crystal & space group & theory & reflectivity (450 nm) [%] & reflectivity (550 nm) [%] & reflectivity (633 nm) [%] & reflectivity (650 nm) [%] \\
\hline
CaMgRh & No. 62 & DFT-r2SCAN & 56 & 58 & 60 & 60 \\
CeRh$_2$B$_2$C & No. 139 & DFT-r2SCAN & 48 & 54 & 56 & 57 \\
Nb$_2$V$_3$Si & No. 166 & DFT-r2SCAN & 55 & 63 & 61 & 61 \\
Y$_2$SiB$_3$ & No. 69 & DFT-r2SCAN & 46 & 42 & 40 & 39 \\
Hf6NiGa2 & P-62m & DFT-r2SCAN & 51 & 53 & 51 & 50 \\
Li$_2$AuTl & No. 216 & DFT-r2SCAN & 55 & 82 & 85 & 86 \\
Ni$_6$SbTe$_2$ & No. 107 & DFT-r2SCAN & 42 & 51 & 58 & 60 \\
half-Heusler MgCuBi & F-43m & DFT-r2SCAN & 62 & 50 & 44 & 45 \\